Calculated properties

Q: What does r²SCAN give for Al2Ga5Zn4 [#12]?
A: The colour CIELAB (L*) is 93, the colour CIELAB (a*) is 0.00, the colour CIELAB (b*) is -1 and the colour CIELAB (C*) is 1.